Task: estimate the scalar-relativistic LDA result for a single gas-phase pair of neutral Zr and Lu atoms (lowest electronic state found, relative to the separate atoms) (remark: not checked against measurements).
Answer: interaction potential at an internuclear distance of 1.4 Å 31.87 eV, interaction potential at an internuclear distance of 1.5 Å 19.22 eV, interaction potential at an internuclear distance of 1.6 Å 11.03 eV, interaction potential at an internuclear distance of 1.8 Å 2.266 eV, interaction potential at an internuclear distance of 2 Å -1.104 eV and interaction potential at an internuclear distance of 2.2 Å -2.398 eV

Q: What does scalar-relativistic CCSD(T) give for a single gas-phase pair of neutral Fe and Se atoms (lowest electronic state found, relative to the separate atoms) (remark: not checked against measurements)?
A: The interaction potential at an internuclear distance of 0.9 Å is 170.2 eV, the interaction potential at an internuclear distance of 1.1 Å is 63.64 eV, the interaction potential at an internuclear distance of 1.2 Å is 39.21 eV, the interaction potential at an internuclear distance of 1.3 Å is 24.03 eV, the interaction potential at an internuclear distance of 1.4 Å is 14.28 eV and the interaction potential at an internuclear distance of 1.5 Å is 7.645 eV.